Calculated properties

free-standing HfO2 slab (parent phase: tetragonal P42/nmc, orientation: (101), cation layers: 6), orientation given for a 3.6 × 3.6 × 5.2 Å bulk cell, uncapped, indium doping in the second cation plane, 2 In in place of Hf with 1 oxygen vacancy per 45 Å² cell
functional: LDA on r2SCAN+rVV10 geometries
remark: the same calculation in r2SCAN+rVV10 missed its lab check; the doped film is only metastable; the doped film is only metastable with the dopants in the middle
segregation energy from the film's middle (negative if favorable): -0.736 eV per In